Calculated properties

compound  space group  system  functional  remark  result  measured
La2OSe2  Cmc21  -  DFT-PBEsol  -  minimum optical phonon frequency ω_min at the Γ point (imaginary modes negative) 61.58 cm-1  -
Pd4Au4Ag  I4/mmm  (100) surface, 8.4 Å film  rev-vdW-DF2  doubtful: it includes the strain energy of another functional's geometry  surface energy 1.66 J/m2  -
Ti₂Rh  I4/mmm, tetragonal  Ti-site Fe (Fe(Ti)), 1 in 18  DFT-HSE06  -  D(E) averaged from about 0.4 eV below to about 0.4 eV above E_F 0.413 states/eV per atom; spin polarisation of the electronic states near the Fermi level 11.67 %; total spin magnetic moment of the cell 4.37 Bohr magnetons; largest atomic spin magnetic moment 3.546 Bohr magnetons  -
Cu2Sb-type MnAlGe  P4/nmm, tetragonal  -  DFT-PBEsol  -  D(E) averaged from about 0.4 eV below to about 0.4 eV above E_F 0.560 states/eV per atom; spin polarisation of the electronic states near the Fermi level -41.13 %; largest atomic spin magnetic moment 1.757 Bohr magnetons  ordered moment = 1.7 μB (Cu2Sb type, for Mn, M(I) site)
Ir2In3  -  (0001) film, about 11 Å thick, with Zn for the outermost In  DFT-PBEsol  -  nearest-neighbor distance averaged over all atoms 2.605 Å; thickness between the outermost atoms 8.866 Å; nearest-neighbour distance from a substitution site to the rest of the slab 2.515 Å  -
Zr5AlSn3  P63/mcm  B substituting for Al, 1 in 4  DFT-r2SCAN  -  D(E) averaged from about 0.4 eV below to about 0.4 eV above E_F 0.622 states/eV per atom  -
NaCd₂InS₄  I4̄2m, tetragonal  -  DFT-PBEsol  -  calculated minimum vertical band gap 1.434 eV  -
(110) SrCaSi surface  F4̄3m, cubic  7.8 Å film  DFT-r2SCAN  -  E_vac − E_VBM 3.18 eV  -
CaY2Pd  P4/mmm  neutral Ca vacancy, 32-atom cell  N12  -  D(E) averaged from about 0.4 eV below to about 0.4 eV above E_F 1.129 states/eV per atom  -
ZrTiCoNiGe₂  Pm, monoclinic  -  DFT-PBEsol  -  volume 14.3 Å^3/atom  -
(101̄0) Ti₃In₃Al₂ surface  P6̄2m, hexagonal  19.2 Å film  DFT-PBEsol  -  D(E) averaged from about 0.2 eV below to about 0.2 eV above E_F 0.723 states/eV per atom  -
Cr₂GaC MAX phase  -  Ga-site Au (Au(Ga)), 1 in 8  DFT (LDA)  -  D(E) averaged from about 0.4 eV below to about 0.4 eV above E_F 0.876 states/eV per atom; total spin magnetic moment of the cell 0.002 Bohr magnetons; largest atomic spin magnetic moment 0.015 Bohr magnetons  -